Relaxed structures from a DFT study of interstitial Na at the threading mixed (a+c) dislocation in ZnO (P63mc)

They can include metastable forms and reference structures, such as a clean host or a free molecule. Learned potentials proposed many of the starting structures, and made any amorphous part.

The defect in the dipole's cell (NaO336Zn336), relaxed in r2SCAN:
673
Lattice="19.4025 -19.5811 2.2742 19.1206 19.5811 -3.3933 0 0 10.4225" pbc="T T T"
O 21.899 9.3 -1.959
O 17.104 12.104 -1.99
O 23.556 12.127 -1.985
O 20.35 12.104 -1.918
O 15.629 14.996 -1.916
Zn 28.358 7.494 -1.765
O 18.911 14.914 -1.799
O 22.144 14.927 -1.807
Zn 13.822 10.245 -1.626
Zn 26.731 10.253 -1.611
O 17.668 17.726 -1.57
O 20.883 17.716 -1.588
Zn 15.416 7.329 -1.508
Zn 26.88 4.752 -1.364
Zn 25.154 7.489 -1.426
Zn 17.029 10.201 -1.41
Zn 23.517 10.261 -1.385
Zn 15.476 13.064 -1.424
Zn 25.186 13.059 -1.4
Zn 18.696 7.41 -1.31
Zn 21.951 7.454 -1.281
Zn 20.283 10.224 -1.321
Zn 18.724 13.012 -1.278
Zn 21.966 13.039 -1.273
Zn 23.735 4.681 -1.152
Zn 20.515 4.659 -1.112
Zn 17.29 15.825 -1.135
Zn 20.537 15.826 -1.106
Zn 28.887 2.13 -1.019
Zn 35.787 0.922 -0.94
Zn 32.579 1.252 -0.91
Zn 22.556 1.897 -0.85
Zn 25.753 1.915 -0.92
Zn 19.295 18.626 -0.866
Zn 19.355 1.895 -0.834
Zn 30.582 -0.398 -0.652
O 32.912 4.766 -0.663
Zn 27.713 -0.855 -0.559
Zn 24.521 -0.888 -0.545
O 8.458 1.942 -0.517
O 11.654 1.884 -0.538
Zn 34.599 3.759 -0.424
O 7.225 4.708 -0.286
Zn 26.565 -3.671 -0.209
Zn 13.011 0.555 -0.226
O 10.554 4.623 -0.127
O 9.031 7.478 -0.081
O 31.751 -4.438 0.012
Zn 3.665 0.92 0.039
Zn 6.857 0.932 0.014
Zn 10.032 0.875 -0.004
O 29.867 4.777 0.026
Zn 28.373 -6.433 0.138
Zn 17.025 -3.751 0.142
Zn 29.852 -3.586 0.068
O 10.696 10.32 0.07
Zn 5.592 3.736 0.249
O 12.307 7.382 0.172
O 28.264 7.538 0.2
Zn 8.837 3.712 0.307
O 13.957 4.398 0.348
Zn 31.567 3.997 0.42
Zn 7.365 6.541 0.437
O 13.871 10.295 0.36
O 26.661 10.298 0.357
Zn 12.127 3.566 0.511
O 15.473 7.35 0.488
O 25.116 7.491 0.541
Zn 31.594 -6.433 0.611
O 12.345 -4.732 0.639
O 26.851 4.717 0.601
Zn 10.594 6.463 0.606
Zn 29.937 6.64 0.622
O 17.058 10.231 0.576
O 23.481 10.288 0.588
O 15.508 13.112 0.561
O 25.123 13.116 0.573
Zn 15.577 -6.581 0.686
O 18.719 7.403 0.675
O 21.946 7.448 0.694
O 20.28 10.244 0.657
O 18.722 13.055 0.704
O 21.933 13.084 0.704
O 10.743 -7.492 0.803
O 33.849 -1.719 0.759
O 17.248 4.541 0.769
O 23.738 4.65 0.821
Zn 12.225 9.268 0.808
Zn 28.333 9.389 0.818
O 17.277 15.884 0.85
O 28.98 1.983 0.949
O 20.53 4.62 0.872
Zn 13.825 6.315 0.938
O 20.501 15.885 0.875
Zn 14.046 -3.925 1.043
Zn 33.406 -3.637 0.999
O 35.783 0.997 1.041
Zn 13.818 12.175 1.01
O 32.597 1.33 1.057
O 22.582 1.845 1.132
O 25.788 1.86 1.059
Zn 26.771 6.608 1.085
Zn 15.411 9.246 1.08
Zn 25.122 9.357 1.131
O 19.245 18.689 1.111
O 7.591 -7.469 1.189
Zn 12.423 -6.593 1.223
O 9.297 -4.693 1.212
O 16.164 1.71 1.172
O 19.373 1.824 1.15
Zn 28.485 3.857 1.17
Zn 17.077 12.095 1.235
O 30.618 -0.531 1.271
Zn 15.58 3.616 1.349
Zn 17.081 6.459 1.252
Zn 23.578 6.541 1.319
Zn 18.661 9.29 1.259
Zn 21.91 9.325 1.276
Zn 20.342 12.099 1.314
Zn 23.567 12.132 1.254
Zn 15.59 14.939 1.303
Zn 10.818 -9.343 1.404
O 24.541 -0.954 1.432
O 27.71 -0.919 1.411
Zn 20.346 6.519 1.371
Zn 18.893 14.882 1.424
Zn 22.13 14.906 1.427
O 6.203 -4.638 1.475
O 11.326 -1.955 1.513
O 14.918 -1.387 1.544
O 18.116 -1.027 1.546
O 21.336 -0.966 1.476
Zn 35.528 -0.915 1.471
Zn 18.899 3.718 1.544
Zn 25.361 3.746 1.465
O 34.53 3.878 1.532
Zn 22.157 3.733 1.567
Zn 17.656 17.667 1.649
Zn 20.861 17.679 1.64
Zn 9.252 -6.577 1.706
O 8.167 -1.826 1.657
Zn 32.497 -0.631 1.656
O 12.966 0.581 1.728
Zn 10.947 -3.844 1.765
O 20.129 -3.764 1.849
O 23.346 -3.752 1.761
O 26.608 -3.748 1.778
O 4.968 -1.835 1.758
Zn 24.207 0.954 1.835
Zn 27.453 1.015 1.754
Zn 30.714 1.555 1.831
Zn 34.254 1.964 1.837
Zn 17.82 0.899 1.914
Zn 20.994 0.942 1.879
O 20.144 -14.885 2.049
O 23.363 -14.878 1.964
O 21.904 -6.549 2.025
O 25.15 -6.537 1.995
O 10.048 0.95 1.968
O 3.681 0.961 2.02
O 6.881 0.982 1.993
O 21.903 -12.113 2.119
O 25.151 -12.093 2.085
O 23.571 -9.325 2.098
O 26.835 -9.298 2.143
O 28.428 -6.487 2.125
O 16.963 -3.888 2.102
Zn 7.827 -3.715 2.092
O 29.954 -3.64 2.057
Zn 14.851 0.624 2.096
O 20.341 -9.344 2.211
O 18.691 -6.597 2.224
Zn 4.638 -3.721 2.239
Zn 22.954 -1.853 2.183
Zn 26.15 -1.844 2.157
Zn 29.38 -1.703 2.177
O 5.613 3.782 2.233
O 16.983 -14.833 2.265
O 18.693 -12.094 2.298
Zn 19.76 -1.863 2.258
Zn 13.045 -1.459 2.332
Zn 9.827 -0.975 2.343
O 31.378 3.669 2.268
O 8.877 3.779 2.296
Zn 19.871 -18.685 2.366
Zn 16.581 -1.978 2.363
Zn 6.592 -0.921 2.433
O 7.386 6.579 2.419
O 17.113 -9.334 2.49
Zn 21.762 -4.647 2.513
Zn 24.976 -4.628 2.474
Zn 3.375 -0.934 2.49
O 12.208 3.669 2.514
Zn 21.777 -15.871 2.557
O 15.485 -12.081 2.635
O 15.487 -6.549 2.65
O 31.674 -6.341 2.567
Zn 28.25 -4.559 2.574
Zn 33.054 4.643 2.592
O 10.634 6.499 2.592
O 29.857 6.534 2.588
Zn 18.594 -15.89 2.689
Zn 23.54 -13.052 2.684
Zn 25.202 -10.231 2.734
Zn 23.537 -7.44 2.67
Zn 26.776 -7.403 2.713
Zn 18.628 -4.697 2.7
Zn 11.732 1.735 2.68
Zn 2.09 1.859 2.75
Zn 5.29 1.886 2.711
Zn 8.494 1.873 2.716
Zn 20.329 -13.07 2.786
Zn 21.984 -10.263 2.776
Zn 28.434 -10.231 2.842
Zn 20.35 -7.471 2.792
O 12.268 9.272 2.802
O 28.263 9.323 2.784
O 13.919 -9.309 2.91
O 13.846 -3.667 2.898
Zn 7.241 4.676 2.939
O 13.879 6.314 2.94
Zn 17.155 -13.038 3.041
Zn 18.782 -10.254 2.97
Zn 29.998 -7.371 2.964
O 33.414 -3.575 2.98
O 13.864 12.178 3.003
O 12.313 -12.051 3.114
Zn 17.164 -7.47 3.091
Zn 31.586 -4.405 3.11
O 28.359 3.715 3.136
Zn 10.534 4.574 3.084
O 26.699 6.53 3.053
Zn 9.005 7.468 3.137
O 15.452 9.23 3.074
O 25.081 9.32 3.1
O 12.332 -6.507 3.191
Zn 15.502 -4.661 3.196
O 17.116 6.421 3.24
O 18.677 9.275 3.242
O 17.1 12.106 3.229
O 23.557 12.128 3.226
Zn 15.593 -10.246 3.32
Zn 30.049 4.709 3.272
O 23.537 6.489 3.293
O 21.898 9.302 3.252
Zn 10.648 10.313 3.289
O 20.35 12.105 3.294
O 15.611 14.99 3.309
O 10.733 -9.28 3.371
O 35.466 -0.858 3.443
O 15.644 3.537 3.355
O 25.284 3.67 3.437
O 20.342 6.477 3.351
Zn 12.24 7.358 3.381
Zn 28.363 7.489 3.444
O 18.908 14.915 3.41
O 22.143 14.928 3.404
Zn 13.993 -12.989 3.481
O 18.905 3.651 3.533
O 22.12 3.663 3.547
Zn 13.841 4.39 3.528
Zn 13.82 10.254 3.547
Zn 14.004 -7.467 3.557
O 32.42 -0.594 3.621
Zn 26.733 10.251 3.6
O 17.667 17.727 3.634
O 20.881 17.717 3.621
O 9.163 -6.503 3.673
O 10.805 -3.708 3.727
O 27.344 0.945 3.738
Zn 15.415 7.333 3.696
Zn 12.409 -10.212 3.772
O 24.13 0.87 3.816
O 30.616 1.369 3.801
O 34.236 2.092 3.812
Zn 26.879 4.751 3.845
Zn 25.154 7.489 3.785
Zn 17.024 10.2 3.797
Zn 23.517 10.262 3.826
Zn 15.466 13.061 3.787
Zn 25.187 13.059 3.811
Zn 12.514 -4.674 3.89
O 17.775 0.825 3.89
O 20.941 0.863 3.857
Zn 18.694 7.411 3.9
Zn 21.949 7.457 3.929
Zn 20.282 10.226 3.888
Zn 18.723 13.014 3.928
Zn 21.966 13.04 3.937
Zn 10.841 -7.447 4.05
Zn 33.826 -1.844 3.955
Zn 17.21 4.591 3.978
Zn 17.279 15.826 4.048
O 7.734 -3.634 4.063
O 26.085 -1.923 4.135
O 29.275 -1.802 4.149
O 14.768 0.57 4.055
Zn 20.51 4.661 4.098
Zn 23.727 4.687 4.056
Zn 20.534 15.827 4.101
O 4.576 -3.656 4.215
O 19.7 -1.941 4.235
O 22.892 -1.927 4.16
Zn 28.871 2.109 4.187
O 19.873 -18.636 4.347
O 16.579 -2.109 4.339
O 12.955 -1.325 4.294
O 9.732 -0.883 4.329
Zn 35.759 0.914 4.267
Zn 32.544 1.312 4.265
Zn 25.726 1.933 4.282
Zn 19.292 18.624 4.342
Zn 7.633 -7.454 4.435
O 6.515 -0.846 4.413
Zn 16.146 1.846 4.383
Zn 19.348 1.896 4.375
Zn 22.542 1.9 4.36
O 21.78 -15.828 4.537
Zn 9.33 -4.72 4.461
O 21.691 -4.698 4.486
O 24.929 -4.675 4.453
O 3.315 -0.87 4.469
Zn 30.642 -0.506 4.537
O 32.909 4.771 4.544
O 23.509 -7.455 4.646
O 28.227 -4.616 4.55
Zn 27.623 -0.801 4.608
O 18.575 -15.832 4.664
O 23.539 -13.018 4.661
O 21.955 -10.249 4.749
O 25.205 -10.215 4.715
O 26.79 -7.413 4.7
O 18.525 -4.763 4.667
Zn 6.2 -4.657 4.716
Zn 21.306 -0.894 4.703
Zn 24.491 -0.889 4.662
O 2.034 1.914 4.726
O 5.242 1.94 4.689
O 8.454 1.939 4.694
O 11.651 1.881 4.672
O 20.304 -13.036 4.76
O 28.468 -10.213 4.83
O 20.285 -7.489 4.761
Zn 11.245 -2.078 4.754
Zn 14.884 -1.309 4.773
Zn 18.095 -0.917 4.769
Zn 34.599 3.769 4.79
O 18.725 -10.249 4.938
Zn 8.129 -1.878 4.889
O 7.222 4.705 4.925
O 17.099 -13 5.005
O 30.073 -7.361 4.958
Zn 23.311 -3.686 4.988
Zn 26.54 -3.667 5.013
Zn 4.94 -1.87 4.989
Zn 13.008 0.553 4.986
Zn 18.307 -17.728 5.122
O 17.066 -7.511 5.057
O 15.338 -4.772 5.15
O 31.669 -4.402 5.146
Zn 20.124 -3.683 5.082
Zn 29.776 -3.518 5.149
O 10.55 4.615 5.083
O 9.028 7.471 5.129
Zn 23.402 -14.91 5.199
Zn 25.125 -6.484 5.222
Zn 6.853 0.93 5.226
Zn 10.029 0.873 5.207
O 29.875 4.785 5.234
Zn 20.209 -14.924 5.29
Zn 25.157 -12.095 5.316
O 15.507 -10.272 5.286
Zn 23.578 -9.298 5.333
Zn 21.908 -6.495 5.26
Zn 3.659 0.918 5.25
O 10.693 10.298 5.285
O 13.889 -13.05 5.444
Zn 21.94 -12.117 5.358
Zn 26.814 -9.277 5.368
Zn 28.366 -6.417 5.37
Zn 17.023 -3.75 5.353
O 12.303 7.359 5.383
O 28.266 7.54 5.409
Zn 17.081 -14.888 5.509
Zn 18.762 -12.109 5.542
Zn 20.378 -9.32 5.453
O 13.894 -7.519 5.521
Zn 18.729 -6.542 5.468
Zn 5.59 3.733 5.46
Zn 8.833 3.708 5.518
O 13.894 10.196 5.545
Zn 31.574 4 5.637
O 13.955 4.387 5.558
Zn 7.361 6.537 5.648
O 26.662 10.299 5.568
O 12.318 -10.266 5.737
Zn 17.181 -9.345 5.734
Zn 31.619 -6.333 5.68
Zn 12.124 3.561 5.722
O 15.482 7.318 5.694
O 26.847 4.724 5.811
Zn 10.588 6.452 5.817
Zn 29.94 6.645 5.832
O 25.115 7.494 5.752
O 17.057 10.224 5.788
O 23.481 10.288 5.798
O 15.502 13.11 5.79
O 25.124 13.117 5.784
Zn 15.575 -12.131 5.88
Zn 15.576 -6.58 5.896
O 12.347 -4.73 5.851
O 18.718 7.401 5.886
O 21.944 7.451 5.905
O 20.28 10.245 5.868
O 18.727 13.057 5.913
O 21.935 13.084 5.915
O 10.744 -7.493 6.014
O 33.821 -1.739 5.969
O 17.249 4.53 5.979
O 23.727 4.66 6.031
Zn 12.217 9.239 6.019
Zn 28.334 9.391 6.028
O 17.331 15.902 6.042
Zn 33.334 -3.673 6.092
O 20.525 4.621 6.082
Zn 13.824 6.301 6.149
O 20.52 15.888 6.083
Zn 14.006 -9.356 6.155
O 32.581 1.41 6.249
O 28.957 1.991 6.162
Zn 13.903 12.002 6.221
Zn 14.047 -3.917 6.255
O 35.766 0.993 6.252
O 22.563 1.85 6.342
O 25.747 1.892 6.264
Zn 26.773 6.614 6.295
Zn 15.439 9.196 6.301
Zn 25.123 9.359 6.342
O 19.267 18.696 6.321
Zn 12.42 -12.108 6.359
O 7.592 -7.47 6.4
Zn 12.424 -6.592 6.433
O 9.297 -4.693 6.423
O 16.159 1.706 6.384
O 19.365 1.822 6.36
Zn 28.491 3.875 6.369
Zn 17.095 12.085 6.444
O 30.627 -0.556 6.503
Zn 17.09 6.443 6.467
Zn 23.575 6.549 6.532
Zn 18.666 9.287 6.469
Zn 21.911 9.327 6.488
Zn 20.346 12.098 6.525
Zn 23.569 12.132 6.466
Zn 15.703 14.949 6.512
Zn 10.82 -9.344 6.615
O 24.484 -0.944 6.64
O 27.535 -0.804 6.575
Zn 15.578 3.611 6.561
Zn 20.347 6.519 6.583
Zn 18.926 14.879 6.638
Zn 22.142 14.904 6.638
O 6.203 -4.637 6.686
O 11.324 -1.954 6.723
O 21.312 -0.964 6.686
Zn 35.514 -0.931 6.651
Zn 25.35 3.772 6.682
O 34.528 3.896 6.748
O 14.91 -1.393 6.752
O 18.105 -1.029 6.756
Zn 32.556 -0.5 6.783
Zn 18.898 3.714 6.758
Zn 22.151 3.737 6.78
Zn 9.252 -6.577 6.917
O 8.166 -1.826 6.869
O 12.963 0.581 6.941
Zn 17.692 17.673 6.87
Zn 20.877 17.68 6.853
Zn 10.947 -3.843 6.975
O 23.319 -3.752 6.971
O 26.541 -3.729 6.999
O 4.967 -1.834 6.968
Zn 24.186 0.963 7.047
Zn 27.401 1.103 6.997
Zn 30.689 1.561 7.024
O 18.24 -17.666 7.096
O 20.118 -3.765 7.06
O 29.637 -3.443 7.052
Zn 17.815 0.897 7.127
Zn 20.982 0.942 7.093
Zn 34.262 1.988 7.05
O 23.36 -14.88 7.176
O 21.899 -6.553 7.236
O 25.141 -6.542 7.204
O 3.679 0.962 7.23
O 6.88 0.983 7.204
O 10.047 0.951 7.179
O 20.141 -14.888 7.261
O 21.902 -12.115 7.33
O 25.149 -12.094 7.297
O 23.569 -9.329 7.309
O 16.957 -3.889 7.314
Zn 7.827 -3.715 7.303
Zn 29.126 -1.586 7.272
Zn 14.847 0.62 7.307
O 20.34 -9.346 7.422
O 26.835 -9.297 7.354
O 18.689 -6.599 7.435
O 28.426 -6.462 7.363
Zn 4.637 -3.721 7.449
Zn 22.919 -1.857 7.4
Zn 26.073 -1.839 7.379
O 5.612 3.782 7.444
O 16.984 -14.829 7.474
O 18.693 -12.094 7.508
Zn 19.744 -1.866 7.471
Zn 13.041 -1.459 7.546
O 31.367 3.69 7.483
O 8.877 3.78 7.508
Zn 19.859 -18.69 7.577
Zn 16.573 -1.98 7.576
Zn 9.825 -0.974 7.555
Zn 6.591 -0.92 7.644
O 7.385 6.58 7.631
O 17.113 -9.336 7.701
O 31.751 -6.513 7.697
Zn 21.744 -4.653 7.725
Zn 24.941 -4.637 7.685
Zn 3.373 -0.934 7.7
O 12.207 3.671 7.726
Zn 21.774 -15.875 7.769
O 15.485 -12.08 7.846
Zn 28.234 -4.519 7.79
Zn 33.046 4.653 7.808
O 10.634 6.502 7.805
O 29.852 6.543 7.799
Zn 18.59 -15.894 7.899
Zn 23.538 -13.054 7.895
Zn 25.201 -10.232 7.945
Zn 23.532 -7.447 7.88
Zn 26.772 -7.4 7.917
O 15.486 -6.551 7.86
Zn 18.62 -4.701 7.913
Zn 11.73 1.737 7.893
Zn 5.288 1.886 7.922
Zn 8.493 1.874 7.927
Zn 20.327 -13.073 7.998
Zn 21.982 -10.266 7.987
Zn 20.346 -7.475 8.003
Zn 2.086 1.859 7.959
O 12.274 9.278 8.015
O 28.26 9.326 7.994
Zn 28.427 -10.24 8.053
O 13.919 -9.308 8.121
Zn 30.001 -7.387 8.143
O 13.845 -3.667 8.111
Na 31.356 -2.559 8.118
Zn 18.781 -10.256 8.182
O 33.46 -3.596 8.161
Zn 7.24 4.677 8.151
O 13.879 6.316 8.153
O 13.859 12.179 8.213
Zn 17.155 -13.036 8.252
O 12.314 -12.046 8.323
Zn 17.162 -7.473 8.302
O 28.356 3.714 8.34
Zn 10.534 4.576 8.296
O 26.698 6.528 8.264
O 15.45 9.232 8.295
O 25.081 9.319 8.311
O 12.332 -6.507 8.401
Zn 15.498 -4.664 8.408
Zn 9.003 7.468 8.35
Zn 15.593 -10.246 8.532
Zn 30.04 4.721 8.485
O 17.116 6.42 8.455
O 23.539 6.484 8.506
O 18.678 9.274 8.452
Zn 10.645 10.309 8.496
O 10.733 -9.278 8.581
O 35.514 -0.846 8.633
O 15.645 3.537 8.568
O 20.343 6.475 8.563
Zn 12.241 7.361 8.594
Zn 13.992 -12.987 8.692
Zn 32.261 -5.018 8.687
O 18.909 3.65 8.747
O 25.293 3.657 8.657
Zn 13.841 4.391 8.741
Zn 14.003 -7.467 8.769
O 32.423 -0.649 8.783
O 22.126 3.661 8.761
O 9.164 -6.502 8.884
O 10.805 -3.706 8.938
Zn 12.409 -10.209 8.984
O 24.15 0.869 9.031
O 27.388 0.915 8.986
O 30.652 1.403 9.002
O 34.242 2.072 9.024
Zn 12.512 -4.675 9.101
O 17.781 0.825 9.103
O 20.951 0.863 9.072
Zn 33.916 -1.79 9.206
Zn 17.212 4.589 9.192
Zn 10.841 -7.447 9.261
O 7.737 -3.633 9.274
O 29.397 -1.85 9.341
O 14.772 0.569 9.266
O 4.583 -3.655 9.425
O 19.71 -1.938 9.449
O 22.915 -1.922 9.38
O 26.137 -1.909 9.362
O 12.957 -1.324 9.508
O 9.735 -0.881 9.54
O 19.869 -18.637 9.557
Zn 7.634 -7.453 9.646
O 16.582 -2.107 9.552
O 6.52 -0.844 9.624
Zn 16.149 1.845 9.595
O 21.779 -15.828 9.748
Zn 9.332 -4.72 9.672
O 21.7 -4.694 9.7
O 24.949 -4.67 9.67
O 3.326 -0.867 9.679
O 28.299 -4.587 9.807
O 18.571 -15.833 9.874
O 23.539 -13.018 9.872
O 25.205 -10.213 9.925
O 23.512 -7.451 9.857
O 26.79 -7.409 9.905
O 18.529 -4.761 9.879
Zn 6.205 -4.657 9.927
Zn 21.319 -0.895 9.917
O 2.042 1.918 9.936
O 5.247 1.943 9.9
O 20.304 -13.036 9.971
O 21.956 -10.248 9.961
O 28.465 -10.212 10.042
O 20.287 -7.487 9.972
Zn 11.247 -2.077 9.967
Zn 14.887 -1.308 9.988
Zn 18.101 -0.917 9.981
O 18.726 -10.247 10.15
O 30.09 -7.361 10.145
Zn 8.133 -1.877 10.1
O 17.101 -12.996 10.217
Zn 23.322 -3.687 10.202
Zn 4.948 -1.87 10.201
Zn 18.299 -17.733 10.324
O 17.068 -7.51 10.268
Zn 20.129 -3.683 10.295
Zn 23.4 -14.91 10.41
Zn 25.127 -6.484 10.437
O 15.341 -4.774 10.362
Zn 20.206 -14.926 10.5
Zn 25.156 -12.094 10.527
O 15.507 -10.27 10.497
Zn 23.578 -9.297 10.545
Zn 21.909 -6.494 10.473
Zn 21.94 -12.116 10.569
Zn 26.812 -9.274 10.581
Zn 17.085 -14.882 10.723
O 13.887 -13.042 10.656
Zn 20.379 -9.318 10.665
O 13.894 -7.518 10.732
Zn 18.73 -6.541 10.68
Zn 18.764 -12.107 10.754
O 12.317 -10.263 10.949
Zn 17.182 -9.344 10.946
Zn 15.575 -12.128 11.092
Zn 14.006 -9.355 11.367
Zn 12.417 -12.104 11.571
O 18.255 -17.66 12.3
